Simulation summary

Ba3Sb2O8(10-11) slab [#166] by DFT (r2SCAN) → ionization potential 4.83 eV
MgCa3Te4(01-18) slab [#166] by DFT (r2SCAN) → ionization potential 4.95 eV